compound	symmetry	case	theory	remark	ΔE_f [eV/atom]
Hf3TiS8	P2/m	sheet, 1 layer	PBE+D3(BJ)	-	-1.53
NbWS2Se2	#8	-	PET-OMAD-S (machine-learned potential)	doubtful: it includes the strain energy of another functional's geometry	-0.89